Simulation summary

r²SCAN+rVV10 gives CsCuHfSe₃ in #63 an average volume per atom of 26.0 A^3/atom.